{"compound": "an O vacancy near the interface of amorphous ZrO2 on amorphous Al2O3", "system": "3.0 Å into the amorphous Al2O3 from interface 1, at a site bonded to 3 Al", "method": "r2SCAN", "remark": "one site in one model; a metastable level in HSE06; the glass itself may hold the carrier; not converged with the cell's size; a lower structure may be missing; the same calculation in HSE06 missed its lab check", "transition level above valence band of amorphous ZrO2 (+2/+1) [eV]": 3.90}